Computed values

At the r²SCAN+rVV10 level, CsYP₂Se₇ (C2, monoclinic) shows a mean electron mass of 0.53 electron masses.
According to r²SCAN, RbNaAgF₆ (C2, monoclinic) has a mean electron mass of 42.00 electron masses.
At the r²SCAN level, MnScInS₃ (Cmcm, orthorhombic) shows a mean electron mass of 1.30 electron masses.
At the r²SCAN+rVV10 level, LiTl2USe4 (P2/m) shows a mean electron mass of 4.60 electron masses.